r2SCAN+rVV10 run on single-layer MoS2 with 5.7 adsorbed H atoms per nm², simulation cell with a 1.40 nm² cross-section parallel to the surface (remark: from a provisional projection; this coverage is unstable against its neighbours, or a lower structure was missed) finished: ICOHP_avg,before of retained Mo–S back bonds for surface Mo that ends up bonded to 1 added H = -3.46 eV, post-modification mean ICOHP of surviving back bonds to S at surface Mo bonded to 1 added H = -3.27 eV